Simulation summary

At the transition-state theory on rev-vdW-DF2//r2SCAN+rVV10 (no better than guessing on published processes) level, the initial uptake of tricarbonyl(trimethylenemethane)ruthenium after the inhibitor (dimethylamino)trimethylsilane (100 Pa; a full layer wherever it stays) on clean Ru(0001) vs. amorphous SiO2 with 4.1 OH/nm² (gas-phase precursor at a pressure of 10 Pa) (remark: this method missed its lab check on sticking probabilities; first steps on ideal surfaces, not a film's selectivity; one patch of a glass that a learned potential made; the limits are for a further step that takes 1 s or no time; the reference surface relaxed to a lower form; the slab has a lower form; this approach missed its lab check on selectivity; uptake on Ru(0001) is rough; uptake on SiO2 is rough) shows a lower bound on the orders of magnitude by which uptake is faster on Ru(0001) than on SiO2 at 150 °C of 17.7, a lower bound on the orders of magnitude by which uptake is faster on Ru(0001) than on SiO2 at 250 °C of 14.3, an upper bound on log10 of the uptake-rate ratio, Ru(0001) to SiO2, at 150 °C of 22.9 and an upper bound on log10 of the uptake-rate ratio, Ru(0001) to SiO2, at 250 °C of 19.8.